compound & space group & case & method & computed direct gap E$_g$,dir [eV] \\
\hline
monoclinic Hg$_3$Zn$_2$SeTe$_4$(010) surface & Cm & slab thickness = 9.0 Å & DFT (LDA) & 0.834 \\
rhombohedral InSbSTe$_2$ & R3m & 2D slab, 2 ML & HSE06@PBE & 1.232 \\